| formula | symmetry | method | remark | formation energy [eV atom⁻¹] |
|---|---|---|---|---|
| monoclinic Bi5 P1 Sc6 | C2/m | vdW-DF-C09 | doubtful: it includes the strain energy of another functional's geometry | -0.9 |
| triclinic Br6 Cs1 I1 | P$\bar{1}$ | r2SCAN meta-GGA | - | -0.8 |
| tetragonal intermetallic ErFeGa$_5$ | P4/mmm | PET-OMat-S (machine-learned potential) | - | -0.4 |
| hexagonal nickel boride Ni$_2$B$_3$ | P6$_3$/mmc | DFT-LDA | - | 0.0 |